Compound & Case & Method & Remark & Al 2p3/2 CLS relative to the substrate component [eV] \\
\hline
bare α-Al2O3(0001) & surface Al atom (bonded to 3 O, and to N of the adsorbate; 0.4 Å above the adsorbate-free surface's top heavy atom; Al-O 1.72 to 1.73 Å, Al-adsorbate N 1.99 Å) beside intact adsorbed Ta(NMe2)5, coverage 0.73 per nm² & PBEsol ΔSCF on r2SCAN+rVV10 geometries & its lab check passed, but had no case like this; partly dissociated, with a bond stretched by over 18%; at best metastable, as a reacted form is lower & -0.56 \\